Calculated properties

VMnGa (I4mm, No. 107) by optB88-vdW -> N(E) within ~0.2 eV of EF 1.058 states/eV per atom, Fermi velocity averaged over the Fermi surface 2.087 10⁵ m/s
ordered Mg0.25Hg0.5Zn0.25Te (Pmm2, No. 25) by r²SCAN+D3(BJ) -> effective mass of electrons 0.08 m0
AgTi (Cmme, No. 67), same cell size and shape as MgTi by LDA -> N(E) within ~0.2 eV of EF 0.870 states/eV per atom, Fermi velocity averaged over the Fermi surface 2.241 10⁵ m/s
CaB2TiO6 (R-3c, No. 167) by GGA-PBEsol -> minimum optical phonon frequency ω_min at the Γ point (imaginary modes negative) 67.19 cm⁻¹, average ε∞ 4.106, static refractive index n(0) averaged over directions 2.026, optical anisotropy Δn (ne − no) -0.237
BAl3P3As (Pmm2, No. 25) by PET-OMAD-S (machine-learned potential) -> Hill shear modulus 47.33 GPa, Young's modulus E in the Hill approximation 121.2 GPa, Hill-averaged Poisson ratio 0.280, Vickers hardness HV from an empirical formula 7.146 GPa, longitudinal wave speed cL in a polycrystal 7.301 km/s, aggregate shear-wave velocity VS 4.035 km/s
Cd2SnS2Se (P3m1) by optPBE-vdW -> Hill shear modulus 26.05 GPa, Young's modulus E in the Hill approximation 68.35 GPa, elastic constant C11 94.97 GPa, elastic constant C12 43.98 GPa, elastic constant C13 44.21 GPa, elastic constant C33 90.14 GPa
Pd5Sn (C2/m, No. 12) by HSE06 -> E_form -0.51 eV/atom
K2PdS3 (C2/m) by HSE06 -> E_form -0.65 eV/atom
Hf3ScTi4As4 (I4mm, No. 107) by v2-sregTM -> N(E) within ~0.4 eV of EF 0.556 states/eV per atom
AuCu2Zn (Pmmm, No. 47) by GGA-PBEsol (remark: without LO-TO splitting) -> maximum zone-center phonon frequency (no LO-TO splitting) 215 cm⁻¹
Al7PAs4Sb2 (R3m, No. 160) by PET-MAD-S 1.6 (machine-learned potential) (remark: without LO-TO splitting) -> maximum zone-center phonon frequency (no LO-TO splitting) 433 cm⁻¹
ordered Cd0.25Hg0.75Te (I-42m, No. 121) by HSE06 -> calculated VBM–CBM gap 0.28 eV